crystal, space group, system, functional, photon energy at which absorption reaches 1 per μm with spin-orbit coupling [eV]
CsRbBr6, I422, "gap: HSE06, wavelength: 589, thickness: 500", "r²SCAN with spin-orbit coupling, by independent particles and with the shift to HSE06's gap, where absorption reaches 1 per μm", 3.06